DFT results

| Formula | Space group | Theory | Photon energy hν at the 1 per micron onset of direct absorption [eV] | Calculated optical absorption onset relative to Eg [eV] | Photon energy hν at the 10 per micron onset of direct absorption [eV] | Absorption coefficient at 589 nm from direct transitions [per μm] | η_max of an ideal 0.5 μm thick solar cell (direct transitions only) [%] |
|---|---|---|---|---|---|---|---|
| C5H3ClN2O2 | No. 14 | r²SCAN+rVV10 shifted to the HSE06 gap | 3.63 | 0.00 | 3.86 | 0.00 | 0.8 |
| C12H24N10O8Zn | No. 2 | r²SCAN+rVV10 shifted to the HSE06 gap | 4.21 | 0.01 | 4.22 | 0.00 | 0.0 |